Simulation summary

gaseous OsBr⁻, quintet, anion of: osmium monobromide by PBE0-D3(BJ)//ωB97X-D3(BJ) (remark: the triplet is spin-contaminated, so the true gap may differ much) => electronic energy difference (triplet minus quintet) 0.65 eV